Simulation summary

With DFT (PBEsol), we obtain for chalcopyrite ZnSiP2 (space group I-42d) (-2.4% biaxial strain in the (110) plane, other dimensions held) a hole eff. mass (directional harmonic avg.) of 0.269 m_0, a strain energy per atom of 16.07 meV/atom and a mean in-plane stress σ_∥ (positive = tensile) of -6.019 GPa. In the lab, unstrained ZnSiP2 (I-42d) shows a hole mass of 0.4 m_e (300 K, Hall effect). Calculations on Gd2Cu2In (space group P4/mbm) with DFT (PBEsol) yield a formation energy from the elements of -0.39 eV per atom. With SevenNet-l3i5 (machine-learned potential), we obtain for SbSeO (space group I4/mmm) a formation energy from the elements of -0.71 eV per atom. Calculations on SrCu3Si4O12 (space group Im-3) with MACE-MPA-0 (machine-learned potential) yield a Voigt–Reuss–Hill shear modulus of 149.6 GPa, a Hill Young's modulus E_H of 373.4 GPa, a single-crystal elastic constant C11 of 412.8 GPa, a single-crystal elastic constant C12 of 163.7 GPa, a single-crystal elastic constant C44 of 169.1 GPa and a Hill-averaged Poisson ratio of 0.248. With DFT-LDA, we obtain for VRhCoNi (space group Pmmm) a calculated band gap of 0.00 eV. Calculations on Ni8In2Sb (space group C2/m) with SevenNet-0 (machine-learned potential) yield a lowest zone-center optical phonon frequency (negative if imaginary) of -37.82 1/cm. Calculations on Pt2Al (space group Pmma) (-3% biaxial strain in the (100) plane) with MACE-MPA-0 (machine-learned potential) yield a strain energy per atom of 29.43 meV/atom and a mean in-plane stress σ_∥ (positive = tensile) of -10.53 GPa. Calculations on RhBiSe (space group P213) with r2SCAN meta-GGA yield a median optical transition energy E_med of 2.030 eV.